Relaxed structures from a DFT study of the reaction TiCl4 → TiCl3* + Cl* (dissociative adsorption) on monolayer MoS2, with one top S in 16 missing

They can include metastable forms and reference structures, such as a clean host or a free molecule. Learned potentials proposed many of the starting structures, and made any amorphous part.

A slab (Cl4Mo16S31Ti), relaxed in r2SCAN+rVV10 with the first atom held:
52
Lattice="12.6927 0 0 -6.3464 10.9922 0 0 0 22.5" pbc="T T F"
S 1.587 0.916 6.052
S -3.195 9.199 6.05
S 6.33 9.175 5.999
S 4.748 0.935 6.102
S 7.913 0.934 6.102
S 11.074 0.915 6.05
S -0.015 3.679 6.078
S 3.168 3.675 6.094
S 6.33 3.678 6.103
S 9.493 3.675 6.091
S -1.603 6.429 6.078
S 1.573 6.429 6.08
S 4.766 6.422 6.055
S 7.893 6.422 6.052
S -0.016 9.188 6.093
S 3.163 9.198 6.053
Mo -0.018 1.817 7.607
Mo 3.153 1.838 7.647
Mo 9.508 1.837 7.644
Mo -1.607 4.593 7.634
Mo 1.575 4.593 7.636
Mo 4.75 4.606 7.649
Mo 7.91 4.606 7.647
Mo -0.016 7.35 7.636
Mo -3.217 7.36 7.606
Mo 3.185 7.36 7.611
Mo 6.331 7.4 7.569
Mo -4.823 10.063 7.566
Mo -1.615 10.093 7.646
Mo 1.583 10.093 7.647
Mo 4.792 10.064 7.567
Mo 6.331 1.849 7.661
S 1.523 0.858 9.156
S 4.736 0.926 9.209
S 7.928 0.926 9.21
S 11.134 0.859 9.16
S -0.017 3.658 9.174
S 3.153 3.681 9.202
S 6.332 3.693 9.212
S 9.508 3.682 9.199
S -1.623 6.439 9.174
S 1.59 6.439 9.176
S 4.785 6.506 9.165
S 7.878 6.505 9.164
S -3.275 9.171 9.161
S -0.017 9.173 9.2
S 3.245 9.174 9.165
Cl 6.419 9.334 11.533
Cl 3.091 0.053 12.391
Cl -0.028 1.801 12.431
Ti -5.39 10.886 12.781
Cl -5.668 10.335 14.862

A slab (Cl4Mo16S31Ti), relaxed in r2SCAN+rVV10 with the first atom held:
52
Lattice="12.6927 0 0 -6.3464 10.9922 0 0 0 22.5" pbc="T T F"
S 1.587 0.916 6.052
S -3.195 9.198 6.05
S 6.33 9.175 5.998
S 4.747 0.935 6.103
S 7.912 0.934 6.102
S 11.074 0.915 6.051
S -0.015 3.678 6.078
S 3.168 3.675 6.094
S 6.329 3.677 6.104
S 9.493 3.675 6.091
S -1.603 6.429 6.076
S 1.573 6.429 6.08
S 4.766 6.422 6.054
S 7.893 6.422 6.052
S -0.016 9.188 6.093
S 3.163 9.198 6.053
Mo -0.018 1.817 7.608
Mo 3.153 1.838 7.647
Mo 9.508 1.838 7.644
Mo -1.608 4.594 7.633
Mo 1.575 4.593 7.636
Mo 4.75 4.606 7.649
Mo 7.91 4.607 7.646
Mo -0.016 7.349 7.635
Mo -3.217 7.359 7.605
Mo 3.185 7.36 7.61
Mo 6.33 7.4 7.568
Mo -4.823 10.062 7.565
Mo -1.615 10.093 7.646
Mo 1.583 10.093 7.646
Mo 4.792 10.064 7.567
Mo 6.33 1.848 7.662
S 1.523 0.857 9.156
S 4.735 0.925 9.21
S 7.928 0.926 9.21
S 11.133 0.859 9.16
S -0.018 3.658 9.173
S 3.153 3.682 9.202
S 6.331 3.693 9.212
S 9.508 3.682 9.198
S -1.623 6.439 9.173
S 1.59 6.44 9.175
S 4.785 6.507 9.165
S 7.878 6.506 9.163
S -3.276 9.17 9.16
S -0.017 9.172 9.199
S 3.244 9.174 9.164
Cl 6.359 9.355 11.532
Cl 0.005 1.833 12.413
Cl -3.279 10.981 12.429
Ti -5.424 10.888 12.785
Cl -5.757 10.358 14.864

A slab (Cl4Mo16S31Ti), relaxed in r2SCAN+rVV10 with the first atom held:
52
Lattice="12.6927 0 0 -6.3464 10.9922 0 0 0 22.5" pbc="T T F"
S 1.587 0.916 6.052
S -3.198 9.14 6.049
S 11.087 0.839 6.132
S 4.759 0.887 6.087
S 7.919 0.881 6.111
S -0.031 3.619 6.079
S 6.32 3.635 6.099
S 9.489 3.613 6.095
S 3.159 3.652 6.089
S -1.62 6.385 6.07
S 1.569 6.384 6.094
S 4.754 6.383 6.137
S 7.865 6.387 6.114
S -0.016 9.129 6.081
S 3.172 9.136 6.138
S 6.313 9.107 6.167
Mo 0.001 1.792 7.644
Mo 3.16 1.815 7.614
Mo 1.545 4.545 7.641
Mo -1.615 4.556 7.629
Mo -3.21 7.296 7.626
Mo -0.034 7.296 7.636
Mo -1.613 10.034 7.626
Mo -4.766 10.09 7.562
Mo 6.333 1.812 7.66
Mo 9.502 1.788 7.67
Mo 4.741 4.534 7.675
Mo 7.907 4.544 7.655
Mo 3.143 7.287 7.677
Mo 6.304 7.281 7.726
Mo 1.546 10.039 7.665
Mo 4.739 10.015 7.728
S -3.239 9.132 9.146
S 1.594 0.883 9.21
S 4.733 0.87 9.19
S 7.91 0.883 9.221
S 11.095 0.9 9.235
S -0.045 3.634 9.18
S 3.117 3.621 9.211
S 6.345 3.633 9.218
S 9.507 3.637 9.201
S 4.707 6.343 9.245
S -1.624 6.387 9.186
S 1.534 6.372 9.206
S 7.938 6.365 9.217
S -0.052 9.113 9.204
S 3.103 9.116 9.237
Cl 6.133 9.001 9.541
Ti 3.004 1.753 11.191
Cl 4.732 2.851 12.04
Cl -3.197 10.761 12.115
Cl 1.286 2.678 12.178

A slab (Cl4Mo16S31Ti), relaxed in r2SCAN+rVV10 with the first atom held:
52
Lattice="12.6927 0 0 -6.3464 10.9922 0 0 0 22.5" pbc="T T F"
S 1.587 0.916 6.052
S -3.143 9.125 6.048
S 4.785 0.889 6.075
S 7.942 0.89 6.107
S 11.104 0.866 6.128
S 0.002 3.631 6.088
S 6.35 3.64 6.096
S 9.519 3.627 6.094
S 3.184 3.664 6.076
S -1.58 6.384 6.079
S 1.603 6.39 6.099
S 4.785 6.392 6.123
S 7.906 6.39 6.107
S 0.021 9.133 6.087
S 3.197 9.148 6.126
S 6.353 9.134 6.174
Mo 3.18 1.817 7.594
Mo -1.583 4.557 7.635
Mo 1.585 4.55 7.646
Mo -3.172 7.295 7.632
Mo 0.005 7.302 7.643
Mo -1.578 10.039 7.629
Mo -4.684 10.081 7.577
Mo 0.003 1.81 7.657
Mo 6.352 1.814 7.654
Mo 9.521 1.805 7.668
Mo 4.768 4.546 7.662
Mo 7.936 4.552 7.651
Mo 3.182 7.301 7.671
Mo 6.343 7.283 7.703
Mo 1.584 10.05 7.665
Mo 4.747 10.052 7.71
S 1.631 0.897 9.195
S 4.736 0.894 9.188
S 7.926 0.894 9.22
S 11.11 0.913 9.231
S -0.011 3.65 9.196
S 3.167 3.604 9.201
S 6.365 3.639 9.211
S 9.529 3.647 9.206
S -1.586 6.386 9.192
S 1.581 6.379 9.208
S 4.748 6.355 9.233
S 7.961 6.371 9.214
S -3.171 9.122 9.171
S -0.011 9.129 9.205
S 3.143 9.129 9.234
Cl 6.234 9.065 9.444
Ti 3.112 1.755 11.443
Cl 1.312 2.784 12.212
Cl 4.906 2.809 12.199
Cl -3.206 10.673 12.207

A slab (Cl4Mo16S31Ti), relaxed in r2SCAN+rVV10 with the first atom held:
52
Lattice="12.6927 0 0 -6.3464 10.9922 0 0 0 22.5" pbc="T T F"
S 1.587 0.916 6.052
S 3.166 3.673 6.047
S -0.004 9.163 6.047
S 4.754 0.922 6.056
S 7.925 0.933 6.064
S 11.088 0.919 6.069
S -0.017 3.645 6.068
S 6.349 3.662 6.064
S 9.511 3.668 6.07
S -1.62 6.422 6.068
S 1.575 6.415 6.051
S 4.769 6.413 6.055
S 7.918 6.408 6.068
S -3.181 9.176 6.053
S 3.171 9.181 6.055
S 6.337 9.164 6.103
Mo -0.01 1.799 7.615
Mo 3.171 1.841 7.612
Mo 6.337 1.835 7.62
Mo 9.51 1.841 7.629
Mo -1.595 4.584 7.619
Mo 1.579 4.579 7.605
Mo 4.754 4.578 7.61
Mo 7.928 4.582 7.629
Mo -0.013 7.336 7.605
Mo 3.168 7.334 7.606
Mo 6.345 7.295 7.623
Mo -3.219 7.351 7.612
Mo -4.728 10.106 7.612
Mo -1.588 10.085 7.613
Mo 1.574 10.087 7.61
Mo 4.722 10.104 7.624
S 1.677 0.874 9.225
S 4.716 0.9 9.19
S 7.919 0.919 9.181
S 11.087 0.927 9.195
S -0.001 3.652 9.168
S 3.163 3.678 9.156
S 6.334 3.663 9.181
S 9.518 3.673 9.182
S -1.609 6.434 9.165
S 1.575 6.414 9.158
S 4.741 6.402 9.165
S 7.924 6.404 9.196
S 0 9.158 9.156
S 3.146 9.162 9.166
S -3.173 9.284 9.231
Cl 6.306 9.145 9.274
Ti -3.225 10.957 11.405
Cl 3.125 2.024 12.175
Cl -5.001 9.938 12.209
Cl -1.443 9.932 12.179

A slab (Cl4Mo16S31Ti), relaxed in r2SCAN+rVV10 with the first atom held:
52
Lattice="12.6927 0 0 -6.3464 10.9922 0 0 0 22.5" pbc="T T F"
S 1.587 0.916 6.052
S 4.774 0.887 6.077
S 7.939 0.89 6.094
S 11.1 0.869 6.114
S -0.011 3.618 6.092
S 3.179 3.643 6.065
S 6.359 3.627 6.094
S 9.518 3.626 6.106
S -1.6 6.369 6.092
S 1.593 6.379 6.075
S 4.784 6.382 6.093
S 7.921 6.375 6.114
S -3.141 9.106 6.052
S 0.017 9.12 6.065
S 3.191 9.141 6.094
S 6.346 9.124 6.142
Mo 3.176 1.811 7.618
Mo 6.35 1.798 7.648
Mo 1.588 4.544 7.628
Mo 4.76 4.54 7.638
Mo 0 7.292 7.628
Mo 3.178 7.294 7.639
Mo -1.572 10.034 7.619
Mo 1.584 10.041 7.638
Mo -4.699 10.074 7.557
Mo -0.004 1.791 7.654
Mo 9.517 1.796 7.664
Mo -1.584 4.544 7.653
Mo 7.932 4.541 7.664
Mo -3.178 7.291 7.653
Mo 6.34 7.27 7.679
Mo 4.738 10.044 7.68
S 1.63 0.847 9.19
S 4.73 0.862 9.19
S 7.925 0.875 9.21
S 11.102 0.891 9.221
S 0.01 3.63 9.202
S 3.168 3.632 9.179
S 6.338 3.623 9.21
S 9.524 3.63 9.216
S 4.739 6.35 9.204
S -1.58 6.383 9.201
S 1.585 6.374 9.186
S 7.941 6.366 9.221
S 0.002 9.116 9.18
S 3.14 9.118 9.205
S -3.179 9.177 9.19
Cl 6.217 9.048 9.402
Ti -3.177 10.959 11.423
Cl 3.176 2.035 12.194
Cl -4.952 9.929 12.246
Cl -1.381 9.936 12.198

A slab (Cl4Mo16S31Ti), relaxed in r2SCAN+rVV10 with the first atom held:
52
Lattice="12.6927 0 0 -6.3464 10.9922 0 0 0 22.5" pbc="T T F"
S 1.587 0.916 6.052
S 4.728 0.899 6.04
S 7.911 0.889 6.04
S -0.032 3.624 6.035
S 3.149 3.637 6.035
S 6.315 3.632 6.035
S 9.49 3.623 6.035
S -1.631 6.392 6.014
S 1.56 6.393 6.024
S 4.743 6.381 6.039
S 7.879 6.374 6.042
S -0.036 9.142 6.018
S -3.24 9.157 6.032
S 3.165 9.151 6.048
S 11.091 0.864 6.062
S 6.329 9.113 6.099
Mo -0.004 1.809 7.618
Mo 3.154 1.834 7.62
Mo 6.32 1.807 7.595
Mo 9.497 1.798 7.601
Mo 7.902 4.54 7.595
Mo -1.619 4.567 7.578
Mo 1.557 4.561 7.58
Mo 4.727 4.552 7.596
Mo -3.22 7.294 7.575
Mo -0.04 7.308 7.572
Mo 3.147 7.303 7.59
Mo 6.3 7.26 7.622
Mo 1.546 10.046 7.59
Mo 4.735 10.026 7.63
Mo -4.808 10.11 7.569
Mo -1.618 10.055 7.577
S 4.749 0.882 9.148
S 7.904 0.884 9.148
S 9.5 3.637 9.144
S -0.033 3.666 9.138
S -1.624 6.399 9.133
S 1.545 6.394 9.133
S 7.917 6.36 9.148
S -3.227 9.146 9.102
S -0.046 9.129 9.137
S 11.071 0.894 9.162
S 1.568 0.963 9.249
S 6.317 3.631 9.155
S 3.134 3.665 9.156
S 4.705 6.362 9.163
S 3.116 9.127 9.153
Cl 6.231 9.051 9.354
Ti 1.613 1.205 11.635
Cl -4.677 10.054 12.166
Cl -0.235 2.129 12.333
Cl 3.418 2.182 12.382

A slab (Cl4Mo16S31Ti), relaxed in r2SCAN+rVV10 with the first atom held:
52
Lattice="12.6927 0 0 -6.3464 10.9922 0 0 0 22.5" pbc="T T F"
S 1.587 0.916 6.052
S 4.75 0.895 6.036
S 7.927 0.887 6.042
S -0.016 3.622 6.042
S 3.17 3.635 6.037
S 6.337 3.635 6.044
S 9.506 3.628 6.048
S -1.604 6.376 6.033
S 1.585 6.383 6.033
S -3.171 9.122 6.01
S 0 9.128 6.022
S 11.095 0.865 6.068
S 4.77 6.384 6.053
S 7.9 6.379 6.06
S 3.183 9.142 6.053
S 6.346 9.125 6.114
Mo -4.715 10.072 7.545
Mo -0.018 1.811 7.618
Mo 3.174 1.821 7.61
Mo 6.338 1.801 7.595
Mo 9.506 1.798 7.608
Mo 1.577 4.55 7.587
Mo 4.747 4.547 7.603
Mo 7.919 4.543 7.609
Mo -1.595 4.551 7.595
Mo -3.187 7.29 7.593
Mo -0.011 7.298 7.582
Mo 3.167 7.298 7.599
Mo 6.325 7.271 7.64
Mo -1.588 10.04 7.572
Mo 1.571 10.043 7.594
Mo 4.732 10.04 7.641
S 4.763 0.873 9.14
S -1.594 6.386 9.145
S 1.57 6.382 9.143
S -3.177 9.131 9.126
S -0.019 9.124 9.141
S 1.583 0.891 9.192
S 7.914 0.881 9.155
S 11.079 0.897 9.168
S 3.157 3.649 9.154
S 6.333 3.624 9.161
S 9.513 3.634 9.158
S -0.009 3.651 9.153
S 4.727 6.356 9.169
S 7.938 6.366 9.166
S 3.127 9.122 9.163
Cl 6.209 9.049 9.37
Ti 1.629 1.091 11.648
Cl -4.769 9.914 12.176
Cl -0.265 2.008 12.318
Cl 3.49 2.076 12.28

A slab (Cl4Mo16S31Ti), relaxed in r2SCAN+rVV10 with the first atom held:
52
Lattice="12.6927 0 0 -6.3464 10.9922 0 0 0 22.5" pbc="T T F"
S 1.587 0.916 6.052
S 11.074 0.915 6.05
S -3.195 9.198 6.05
S 6.33 9.175 5.998
S 4.747 0.935 6.103
S 7.912 0.934 6.102
S -0.015 3.679 6.077
S 3.168 3.675 6.094
S 6.329 3.677 6.103
S 9.493 3.676 6.091
S -1.603 6.43 6.077
S 1.573 6.429 6.08
S 4.766 6.422 6.055
S 7.893 6.422 6.052
S -0.016 9.187 6.093
S 3.163 9.198 6.053
Mo -0.018 1.817 7.607
Mo 3.153 1.838 7.647
Mo 9.508 1.838 7.643
Mo -1.607 4.593 7.634
Mo 1.575 4.593 7.636
Mo 4.75 4.606 7.649
Mo 7.91 4.606 7.646
Mo -0.016 7.35 7.636
Mo -3.217 7.36 7.606
Mo 3.185 7.361 7.611
Mo 6.331 7.4 7.569
Mo -4.823 10.062 7.565
Mo -1.615 10.093 7.646
Mo 1.583 10.093 7.646
Mo 4.791 10.064 7.566
Mo 6.331 1.849 7.661
S 1.522 0.857 9.156
S 4.735 0.926 9.21
S 7.929 0.927 9.21
S 11.133 0.859 9.159
S -0.018 3.658 9.174
S 3.153 3.681 9.203
S 6.331 3.693 9.212
S 9.508 3.682 9.198
S -1.623 6.439 9.173
S 1.59 6.439 9.176
S 4.785 6.506 9.166
S 7.878 6.506 9.163
S -3.276 9.17 9.16
S -0.016 9.172 9.2
S 3.245 9.174 9.164
Cl 6.398 9.329 11.524
Cl 3.076 0.034 12.398
Cl -0.036 1.795 12.431
Ti -5.407 10.875 12.779
Cl -5.697 10.321 14.857

A slab (Cl4Mo16S31Ti), relaxed in r2SCAN+rVV10 with the first atom held:
52
Lattice="12.6927 0 0 -6.3464 10.9922 0 0 0 22.5" pbc="T T F"
S 1.587 0.916 6.052
S 6.33 9.176 6
S 4.748 0.936 6.102
S 7.913 0.935 6.102
S 11.073 0.915 6.052
S -0.017 3.679 6.078
S 3.167 3.677 6.093
S 6.329 3.679 6.103
S 9.493 3.677 6.092
S -1.605 6.431 6.079
S 1.572 6.43 6.08
S 4.767 6.425 6.055
S 7.892 6.425 6.054
S -3.195 9.2 6.051
S -0.016 9.188 6.093
S 3.163 9.2 6.053
Mo -0.018 1.817 7.607
Mo 3.153 1.84 7.646
Mo 9.508 1.839 7.645
Mo -1.608 4.595 7.635
Mo 1.575 4.594 7.636
Mo 4.75 4.608 7.649
Mo 7.91 4.608 7.647
Mo -3.218 7.362 7.608
Mo -0.017 7.351 7.637
Mo 3.184 7.362 7.61
Mo 6.33 7.403 7.571
Mo -4.823 10.063 7.567
Mo -1.615 10.095 7.646
Mo 1.583 10.095 7.647
Mo 4.791 10.064 7.568
Mo 6.33 1.85 7.661
S 1.524 0.859 9.156
S 4.735 0.927 9.21
S 7.928 0.928 9.211
S 11.133 0.86 9.161
S -0.017 3.658 9.175
S 3.152 3.683 9.202
S 6.331 3.694 9.212
S 9.507 3.683 9.199
S -1.624 6.441 9.175
S 1.59 6.44 9.176
S 4.783 6.507 9.166
S 7.878 6.506 9.165
S -3.275 9.173 9.162
S -0.018 9.174 9.2
S 3.244 9.174 9.164
Cl 6.429 9.304 11.503
Cl 0.001 1.775 12.413
Cl -3.266 10.959 12.461
Ti -5.412 10.84 12.793
Cl -5.782 10.288 14.859

A slab (Cl4Mo16S31Ti), relaxed in r2SCAN+rVV10 with the first atom held:
52
Lattice="12.6927 0 0 -6.3464 10.9922 0 0 0 22.5" pbc="T T F"
S 1.587 0.916 6.052
S 6.331 9.177 5.999
S 4.748 0.936 6.104
S 7.914 0.934 6.102
S 11.074 0.915 6.052
S -0.015 3.68 6.078
S 3.168 3.675 6.095
S 6.33 3.679 6.104
S 9.494 3.676 6.091
S -1.603 6.43 6.078
S 1.575 6.429 6.081
S 4.766 6.423 6.056
S 7.894 6.423 6.053
S -3.193 9.199 6.051
S -0.016 9.189 6.093
S 3.164 9.198 6.054
Mo -0.018 1.818 7.608
Mo 3.153 1.838 7.647
Mo 9.509 1.838 7.645
Mo -1.607 4.595 7.634
Mo 1.576 4.593 7.638
Mo 7.911 4.607 7.647
Mo -3.216 7.36 7.607
Mo -0.015 7.35 7.635
Mo 3.186 7.361 7.612
Mo 6.332 7.401 7.568
Mo -4.822 10.063 7.566
Mo -1.614 10.095 7.647
Mo 1.583 10.093 7.647
Mo 4.792 10.065 7.568
Mo 6.332 1.851 7.661
Mo 4.75 4.607 7.65
S 1.523 0.857 9.157
S 4.737 0.928 9.209
S 7.929 0.927 9.21
S 11.134 0.86 9.16
S -0.018 3.659 9.174
S 3.154 3.681 9.203
S 6.332 3.694 9.213
S 9.509 3.683 9.199
S -1.622 6.44 9.174
S 1.59 6.44 9.176
S 4.787 6.507 9.166
S 7.877 6.506 9.164
S -3.275 9.171 9.162
S -0.016 9.173 9.2
S 3.245 9.175 9.165
Cl 6.395 9.336 11.528
Cl 3.078 0.032 12.397
Cl -0.028 1.806 12.418
Ti -5.406 10.883 12.776
Cl -5.699 10.341 14.857
